crystal & space group & case & theory & undoped Seebeck coefficient at 300 K (scattering rate proportional to the DOS) [μV K⁻¹] \\
\hline
Cu$_{2}$GeSe$_{2}$S & No. 9 & temperature: 300 & scattering in proportion to the density of states in r²SCAN with spin-orbit coupling & -181 \\